Formula  Space group  System  Method  Remark  Isotropic hyperfine coupling constant of ¹⁷⁷Hf [MHz]  Dipolar ¹⁷⁷Hf hyperfine coupling constant T (A∥ = a_iso + 2T) [MHz]
monoclinic HfO2  P21/c  La on Hf's site next to Nb on Hf's site, charge -1, spin 1/2, about C1 symmetry, nucleus: Hf with 7 O at 2.05 to 2.23 Å, 3.38 Å from the atom with the most spin  PBEsol on HSE06 geometries  hardly checked against measurements for such a metal; the isotropic part lacks core polarization  21.6  0.45